Calculated properties

## OsBiO<sub>4</sub> (space group C2/c)
r2SCAN+rVV10 results
net magnetization: 0.00 μ_B/atom

## Sn<sub>3</sub>CdAu (space group R3m)
r²SCAN results
net magnetization: 0.00 μ_B/atom

## CrCdF<sub>5</sub> (space group Immm)
r2SCAN+U results
net magnetization: 0.00 μ_B/atom

## Ga<sub>2</sub>SrSe<sub>4</sub> (space group Cccm)
r²SCAN results
net magnetization: 0.00 μ_B/atom

## GaPdHf (space group P-62c)
GGA-PBE results
net magnetization: 0.00 μ_B/atom

## GeAsF<sub>7</sub> (space group R3m)
r2SCAN+rVV10 results
net magnetization: 0.00 μ_B/atom

## MnPdGa4 (space group I4/mmm)
r²SCAN results
net magnetization: 0.00 μ_B/atom

## ReCrFeO<sub>6</sub> (space group P-42<sub>1</sub>m)
r2SCAN+rVV10 results
net magnetization: 0.00 μ_B/atom